DFT results

crystal; space group; case; functional; remark; result
a-Si₃N₄ surface bearing 4.3 NH₂ groups and 4.3 NH groups per nm²; -; reaction N-H* + MoO2(acac)2 → N-MoO(OH)(acac)2* (MoO2(acac)2 = bis(acetylacetonato)dioxomolybdenum), in-plane cell area 2.33 nm²; rev-vdW-DF2//r2SCAN+rVV10; "not checked against measurements; its edge-sharing tetrahedra may be unusually reactive; one patch of a glass that a learned potential made; the slab has a lower form"; reaction energy from the separated reactants to the adsorbed products, with the surface annealed -0.57 eV
gaseous InCl3(NMe3); -; -; PBE0-D3(BJ); -; "electric dipole moment 6.26 D; E_HOMO -8.65 eV; theoretical E_gap (HOMO-LUMO) 7.08 eV; E_ZPE 333.5 kJ mol⁻¹; molar entropy under standard conditions of pressure, 298 K 457 J/(mol K); calculated harmonic wavenumber of the strongest IR absorption band 365 cm⁻¹"
gaseous ReF3; -; name: rhenium trifluoride; PBE0-D3(BJ)//ωB97X-D3(BJ); -; relative electronic energy of the quintet state (triplet = 0) 0.11 eV
dissociation of adsorbed SiH₂Cl₂ into SiHCl₂* and H* on Si-terminated Mo₅Si₃(110); -; -; harmonic transition-state theory on optB88-vdW//rev-vdW-DF2; "the same calculation in rev-vdW-DF2 missed its lab check on barriers; the barrier may be too low, as DFT didn't follow the whole path; it probably has a faster way to split"; "log10 k_f(200 °C) in s⁻¹ 12.4; log10 k_f(300 °C) in s⁻¹ 12.4; log10 k_f(400 °C) in s⁻¹ 12.4; log10 of the backward rate constant in site⁻¹ s⁻¹ at 300 °C and unit coverages 5.5; reactive sticking coefficient at 300 °C (log10) 0.0"
tellurium-doped InAs (F-43m) with a dopant concentration of 5.6×10²⁰ atoms/cm³ (3.12% of the arsenic replaced); -; uncharged dopants in a regular array, lattice held at its r2SCAN+rVV10 size and shape before doping, -43m symmetry at the dopant; r²SCAN; not checked against measurements; "mean radius R_1 of the first coordination shell of Te 2.872 Å; off-site displacement of the tellurium atom 0.00 Å; mean NN distance d_NN of the replaced atom (undoped host) 2.634 Å"
bare Cu(111); -; Cl atom (bonded to Ta) of intact adsorbed TaCl5, coverage 1.14 per nm²; RPBE ΔSCF on r2SCAN+rVV10 geometries; "not checked against measurements; a charge-transfer final state, so the main line may lie higher"; Cl 2p3/2 binding energy plus the adsorbate-free surface's work function, minus the 2p3/2 binding energy of Cl bonded to Ta in gaseous TaCl₅ at 2.27 Å from its heavy neighbor -3.47 eV
wurtzite-structure ZnO with 16.7% of its cation sites occupied by Mg; -; (0001)-oriented film at 0% biaxial strain, single Zn₄₀Mg₈O₄₈ special quasirandom structure; r²SCAN; the same calculation in r2SCAN+rVV10 missed its lab check; "ε_xx^∞ (x ⊥ c) 3.93; ε_∞ parallel to c 4.00"
(2,4-dimethylpentadienyl)(ethylcyclopentadienyl)ruthenium adsorbed on amorphous Al2O3 with 7.2 OH per nm²; -; intact molecule, surface coverage 0.90 nm^-2; r2SCAN+rVV10; "one small patch, and a learned potential made the glass; the surface is metastable, as it has a lower form"; "Bader net charge on the adsorbed molecule or its fragments 0.05 e; ΔE_vac on adsorption -0.48 eV"
wurtzite gallium nitride; P6₃mc, #186; Cd_Ga, defects of charge -1 at 1×10²⁰ cm⁻³, no scattering by free electrons or holes, mean over crystal directions; HSE06 (partly with r2SCAN force constants) + T-matrix and Boltzmann transport; the same calculation in r2SCAN missed its lab check on dopants that give free carriers; lattice thermal conductivity at 300 K with defect scattering from the mass difference only 176 W/(m K)
Si-Si scission by HF₂⁻(aq) (Si model cluster: Si(SiH₃)₂(OH)-SiH₃); -; 1 further explicit water, etchant at 1 mol/L, associative path; r2SCAN-D4/SMD//B3LYP-D4; "this method missed its lab check; the change with temperature is unreliable; rough, as its top isn't a saddle; with so few waters the separated reactants lie too high, so the etchant seems too reactive"; log10(k_Eyring/s⁻¹) per bond at 80 °C with 1 mol/L etchant 0.1
baddeleyite-type hafnium oxide; -; Mn_Hf, charge 0, spin 3/2, about C1 symmetry, nucleus: O with 1 Mn at 1.84 Å and 2 Hf at 2.09 to 2.15 Å, 1.84 Å from the atom with the most spin; HSE; -; l = 1 component of the spin population in the atom's PAW sphere -0.007 electrons
surface reaction CoH(PF₃)₄* + H* ⟶ Co(PF₃)₄* + H₂* on the Al/Co-terminated CoAl(110) slab; -; -; optB88-vdW//rev-vdW-DF2; this method puts whole depositions too far uphill; reaction energy for separately adsorbed reactants and products -0.28 eV
gas-phase reaction MoO2I2 → MoO2I + I; -; -; r2SCAN-D4//PBE0-D3(BJ); -; bond-breaking enthalpy at 298 K 292.5 kJ mol⁻¹
carbon (C); Fd3̄m, #227; Hᵢ; r²SCAN; -; "net atomic charge of H from Bader analysis, defect charge state +1 0.02 e; net atomic charge of H from Bader analysis, defect charge state 0 0.10 e; net atomic charge of H from Bader analysis, defect charge state -1 0.24 e"
Br₂ + InCl₂(PH₂)(H₂O) reaction yielding PH₂Br + InBrCl₂(H₂O) in water; -; undissociated solutes at 1 mol L⁻¹ in pure water, no explicit solvent molecules; DLPNO-CCSD(T)/CBS//B3LYP-D4 plus ωB97M-V/SMD solvation; checked against only a few measurements; G(products) − G(reactants) at 25 °C -177.7 kJ mol⁻¹
first transition state in the aqueous cleavage of the Ge-Ge bond of GeH3-GeH3 (a cluster model of germanium) by OH⁻; -; "3 further explicit waters, etchant at 1 mol/L, direct path with no adduct; at this point: Ge-O forms, Ge-Ge breaks and H transfer"; ωB97M-V/SMD//B3LYP-D4; -; "Ge-Ge Wiberg bond order (bond to the leaving group) 0.40; net atomic charge of the germanium centre from intrinsic atomic orbitals 0.66 e; net atomic charge of the leaving Ge from IAO population analysis -0.26 e; WBI(Ge–O, forming) 0.52"